Q: What does r²SCAN with spin–orbit coupling give for monoclinic VTeI (P2₁/m)?
A: The magnetocrystalline anisotropy K is 0.085 MJ/m³ and the magnetic anisotropy energy (MAE) is 0.046 meV per magnetic atom.

Q: What does r²SCAN with HSE06 band edges give for Pb on Bi's site in Ba2BiSbO6 (C2/m) (in the growth that favours it most)?
A: The defect formation energy at mid-gap is -0.42 eV.